DFT results

## Hf6CN5 [R-3], neutral C antisite on the N site (C_N) (site 2 of 3), supercell of 48 atoms
HISS results
density of states within about 0.4 eV of the Fermi level: 0.169 states/eV per atom

## MgScCu2Ga2 intermetallic [P-3m1], Ag atom occupying a Cu lattice site (Ag_Cu), substitution level 1/12
r2SCAN+rVV10+SOC results
density of states within about 0.4 eV of the Fermi level: 0.399 states/eV per atom

## A15 Nb3Te, Re atom occupying a Nb lattice site (Re_Nb), substitution level 1/24
hybrid DFT (HSE06) results
density of states within about 0.4 eV of the Fermi level: 0.433 states/eV per atom

## Y6NiSn2 intermetallic [P-62m], Ge atom occupying a Sn lattice site (Ge_Sn), substitution level 1/6
DFT (LDA) results
density of states within about 0.4 eV of the Fermi level: 1.355 states/eV per atom

## AuCu6In intermetallic [P-6m2], neutral Cu vacancy (V_Cu) (site 2 of 2), supercell of 24 atoms
DFT (r2SCAN) results
density of states within about 0.4 eV of the Fermi level: 0.273 states/eV per atom

## MgPd7Sb2As2 [C2/m]
DFT (r2SCAN) results
density of states within about 0.4 eV of the Fermi level: 0.423 states/eV per atom

## HfZr3Bi4 intermetallic [Pmmn], Na atom occupying a Hf lattice site (Na_Hf), substitution level 1/4
BEEF-vdW results
density of states within about 0.4 eV of the Fermi level: 0.591 states/eV per atom

## Y3RhZn2 intermetallic [P4/mmm]
DFT (LDA) results
density of states within about 0.4 eV of the Fermi level: 0.724 states/eV per atom

## V2MoIr intermetallic [Fm-3m], Pt atom occupying an Ir lattice site (Pt_Ir), substitution level 1/8
optB88-vdW results
density of states within about 0.4 eV of the Fermi level: 1.259 states/eV per atom

## Co5Ni2Ga [Amm2]
DFT-PBEsol results
density of states within about 0.4 eV of the Fermi level: 1.047 states/eV per atom
spin polarisation near the Fermi level: -53.46 %
largest spin moment on one atom: 1.690 μB

## La5Ru2Au intermetallic [Fmmm], neutral Au vacancy (V_Au), supercell of 32 atoms
HSE03 results
density of states within about 0.4 eV of the Fermi level: 0.795 states/eV per atom

## hafnium niobium titanium oxide HfNb2TiO8 [C2], neutral O vacancy (V_O) (next to 2 Nb and 1 Ti), supercell of 36 atoms
DFT-PBEsol results
density of states within about 0.4 eV of the Fermi level: 0.418 states/eV per atom
spin polarisation near the Fermi level: 19.85 %
largest spin moment on one atom: 0.213 μB

## Ca3Pt2In3 intermetallic [P31m]
hybrid DFT (HSE06) results
density of states within about 0.4 eV of the Fermi level: 0.451 states/eV per atom

## cobalt silicide CoSi4 [I4/mmm], Zn atom occupying a Co lattice site (Zn_Co), substitution level 1/5
hybrid DFT (HSE06) results
density of states within about 0.4 eV of the Fermi level: 0.281 states/eV per atom

## CuPSe [Pnma], Ni substituting for Cu, 1 in 8
hybrid DFT (HSE06) results
density of states within about 0.4 eV of the Fermi level: 0.133 states/eV per atom

## palladium copper arsenide Pd5CuAs [P4/mmm], neutral Cu antisite on the Pd site (Cu_Pd) (12-fold site), supercell of 28 atoms
r2SCAN-L results
density of states within about 0.4 eV of the Fermi level: 0.537 states/eV per atom

## Zr8In2C3N3 [P-3m1]
WC results
density of states within about 0.4 eV of the Fermi level: 0.274 states/eV per atom

## yttrium bismuth selenide Y5Bi4Se [I4/m]
r2SCAN+SOC results
density of states within about 0.4 eV of the Fermi level: 0.268 states/eV per atom

## RhAg8 intermetallic [I4/mmm], neutral Ag vacancy (V_Ag) (next to 11 Ag and 1 Rh), supercell of 27 atoms
r2SCAN+D3(BJ)-ATM results
density of states within about 0.4 eV of the Fermi level: 0.455 states/eV per atom

## CoMg7Zn intermetallic [P-6]
r2SCAN-L results
density of states within about 0.4 eV of the Fermi level: 0.549 states/eV per atom

## Ti3Pt [Pm-3n], Ag substituting for Pt, 1 in 8
hybrid DFT (HSE06) results
density of states within about 0.4 eV of the Fermi level: 0.832 states/eV per atom

## MnB2 [P6/mmm]
WC results
density of states within about 0.4 eV of the Fermi level: 0.266 states/eV per atom
largest spin moment on one atom: 2.125 μB
experiment: ordered moment = 2.6 μB (for Mn, 77 K)

## Fe4Co3Ni9 intermetallic [R-3m], Mo atom occupying a Fe lattice site (Mo_Fe) (next to 3 Co and 9 Ni), 25% Mo-doped
r2SCAN-L results
density of states within about 0.4 eV of the Fermi level: 0.774 states/eV per atom
spin polarisation near the Fermi level: -37.80 %
net spin moment of the cell: 17.24 μB
largest spin moment on one atom: 3.032 μB

## V5W11 intermetallic [P4/mmm], neutral W vacancy (Vac_W) (site 3 of 4), supercell of 32 atoms
r2SCAN+rVV10 results
density of states within about 0.4 eV of the Fermi level: 0.631 states/eV per atom

## chromium nickel gallium sulfide Cr4NiGaS8 [I-4m2], Bi atom occupying a S lattice site (Bi_S) (next to 3 Cr and 1 Ni), substitution level 1/16
DFT (r2SCAN) results
remark: doubtful
density of states within about 0.4 eV of the Fermi level: 0.303 states/eV per atom
spin polarisation near the Fermi level: 39.12 %
net spin moment of the cell: 21.55 μB
largest spin moment on one atom: 3.029 μB

## perovskite SrFeO3
DFT (r2SCAN) results
density of states within about 0.4 eV of the Fermi level: 0.165 states/eV per atom
spin polarisation near the Fermi level: 11.24 %
largest spin moment on one atom: 3.291 μB
experiment: ordered moment = 2.7 μB (perovskite, for Fe, 77 K, helical spin structure)

## magnesium platinum arsenide MgPt5As [P4/mmm]
vdW-DF results
density of states within about 0.4 eV of the Fermi level: 0.441 states/eV per atom

## Y8As4PSe3 [R-3m], neutral Se antisite on the As site (Se_As) (site 2 of 2), supercell of 32 atoms
DFT (LDA) results
density of states within about 0.4 eV of the Fermi level: 0.319 states/eV per atom

## La3Pd intermetallic [Cmcm], neutral interstitial La (La_i), supercell of 24 atoms
hybrid DFT (HSE06) results
density of states within about 0.4 eV of the Fermi level: 0.959 states/eV per atom

## Zr6Ga2P [P-62m]
optB88-vdW results
density of states within about 0.4 eV of the Fermi level: 0.938 states/eV per atom

## Sc6Sb3AsSe2 [C2/m]
DFT-PBEsol results
density of states within about 0.4 eV of the Fermi level: 0.401 states/eV per atom
shear modulus (Hill average): 48.19 GPa
Young's modulus (Hill average): 120.5 GPa
Poisson's ratio (Hill average): 0.250
longitudinal speed of sound in a polycrystal: 5.143 km/s
transverse speed of sound in a polycrystal: 2.970 km/s

## Ca2Ni3CuGa4 [P-4m2], neutral Cu-on-Ga antisite (site 3 of 3), 30-atom cell
DFT (r2SCAN) results
density of states within about 0.4 eV of the Fermi level: 0.498 states/eV per atom